{"formula": "orthorhombic Au2HgSiS2Se2", "sg": "Fmm2", "xc": "hybrid DFT (HSE06)", "formation enthalpy [eV/atom]": -0.22}
{"formula": "monoclinic NbTaCu2Al4", "sg": "C2", "xc": "MACE-MPA-0 (machine-learned potential)", "formation enthalpy [eV/atom]": -0.20}